Calculated properties

SevenNet-0 (machine-learned potential) predicts that CaZn3F8 (Pm-3m) (remark: doubtful: the cell and its end members may not have kept one structure) has an excess enthalpy over a mechanical mixture of Fm-3m CaF<sub>2</sub> and Fm-3m ZnF<sub>2</sub> of 29.95 meV per atom. revPBE predicts that CaZnF<sub>4</sub> (P4/mmm) has an excess enthalpy over a mechanical mixture of Fm-3m CaF<sub>2</sub> and Fm-3m ZnF<sub>2</sub> of 22.87 meV per atom. DFT-r2SCAN gives Ca<sub>3</sub>ZnF<sub>8</sub> (Pm-3m) (remark: doubtful: the cell and its end members may not have kept one structure) an excess enthalpy over a mechanical mixture of Fm-3m CaF<sub>2</sub> and Fm-3m ZnF<sub>2</sub> of 29.45 meV per atom.